Simulation summary

Q: What does r²SCAN+rVV10 give for AlNO6Si2Sr2 (P-421m)?
A: The net magnetization is 0.0 μB/atom.

Q: What does r2SCAN meta-GGA give for Co3Pa (P63/mmc)?
A: The net magnetization is 0.4 μB/atom.

Task: estimate the HSE06 hybrid DFT result for In15IrO24 (R-3).
Answer: net magnetization 0.0 μB/atom

Q: What does r2SCAN meta-GGA give for CoFe5Sc3 (P-3m1)?
A: The net magnetization is 1.1 μB/atom.